Calculated properties

compound & system & method & remark & result \\
\hline
monoclinic HfO$_{2}$ & $\mathrm{Li_{Hf}}$, -3 charge state, 1 × 10²⁰ defects per cm³, excluding scattering by free carriers, isotropic average & HSE06 (partly with r2SCAN force constants) + T-matrix and Boltzmann transport & the same calculation in r2SCAN missed its lab check on dopants that give free carriers; the host's anharmonic force constants fit less well than usual; rough, as an atom is too loosely held to be harmonic & LTC at 300 K with the defect modelled solely by its mass difference ΔM 12.2 W/m·K \\
gas-phase reaction MgCp(vinyl) → MgCp + vinyl & - & PBE0-D3(BJ) & not checked against measurements & bond dissociation enthalpy (BDE) at 298 K 286.6 kJ mol⁻¹; molar reaction entropy Δ_rS_m at 298 K and 1 bar 143 J/(mol K) \\
a-InGaZnO (In:Ga:Zn = 3:1:2) & In atom (bonded to 6 O at 2.07 to 2.58 Å), quenched sample no. 6, free of defects & HSE06 on r2SCAN geometries & such values missed their lab check, which had only other elements; a learned potential made the glass & ¹¹⁵In nuclear quadrupole coupling constant (C_Q) 376 MHz \\
F/Rh(100) (fcc Rh) at 7.8 F atoms/nm² after random deposition and annealing & mean over 2 configurations, 116 Å² surface unit cell & DFT (r2SCAN) & not checked against measurements & fraction of reflected electrons with conserved in-plane wavevector 0.34; interband reflection probability of electrons 0.49 \\